LuGe3O6H3 (R3m); vdW-DF-cx; theoretical electronic band gap 2.1 eV